First-principles data

## BaGaGe (space group P63/mmc), (10-10) surface, ending in half a plane of Ba over GaGe
DFT-r2SCAN results
surface energy γ: 0.80 J m-2

## rhombohedral LaAlO3 (space group R-3c), hafnium–vacancy defect pair (Hf_Al–V_Al)
DFT-HSE06 results
remark: the host may rearrange around Hf_Al–v_Al(+1)
E_b (Hf_Al (q = +1) + V_Al (q = 0) → (Hf_Al–V_Al) (q = +1), positive if bound): -0.06 eV